{"compound": "perovskite TiCaO₃", "space_group": "Pnma", "experiment": "density 4.1 g/cm³ (orthorhombic phase II, 298 K)", "method": "r2SCAN", "density [g/cm³]": 4.06, "energy above competing phases [meV/atom]": -32, "cohesive energy [eV/atom]": 6.50}
{"compound": "Ga₄Y₃Se", "space_group": "R-3m", "method": "r2SCAN", "formation energy [eV per atom]": -1.12}
{"compound": "MoTe₂", "space_group": "P2₁/m", "method": "r²SCAN+rVV10", "shear modulus [GPa]": 18, "Young's modulus [GPa]": 46}
{"compound": "Ca2AlGeO6", "space_group": "P21/c", "method": "r²SCAN+rVV10", "remark": "the magnetic order is undecided", "largest atomic moment [μB]": 0.16, "magnetisation [T]": 0.11, "size of the spin polarisation at Fermi level [%]": 80, "lead of parallel spins over the best other order [meV per magnetic atom]": 2.6}
{"compound": "ScNb3O6", "space_group": "R-3c", "method": "r²SCANh", "magnetic moment [μB per atom]": 0.00}
{"compound": "Al₃₂O₄₇", "space_group": "C2", "method": "r2SCAN", "Young's modulus [GPa]": 395}
{"compound": "Pt₅SbSe₃", "space_group": "Pc", "system": "(001) facet", "method": "r2SCAN", "surface energy [J/m²]": 0.73}
{"compound": "Al₅GaSc₂", "space_group": "Pmmm", "method": "r2SCAN", "magnetic moment [μB per atom]": 0.00}
{"compound": "ZrAt2", "space_group": "P63/mmc", "method": "HSE06+D3", "magnetic moment [μB per atom]": 0.00}
{"compound": "Cu3HgZn2GaSiTe8", "space_group": "P-4", "method": "HSE06", "calculated least direct gap [eV]": 1.16, "density [g/cm³]": 6.01, "energy above competing phases [meV/atom]": 10}
{"compound": "AgVS2", "space_group": "P63/mmc", "method": "r²SCAN+rVV10", "density [g/cm³]": 5.39, "energy above competing phases [meV/atom]": 1, "cohesive energy [eV/atom]": 4.37}
{"compound": "YSc2ON2", "space_group": "P3m1", "method": "r2SCAN", "formation energy [eV per atom]": -2.49}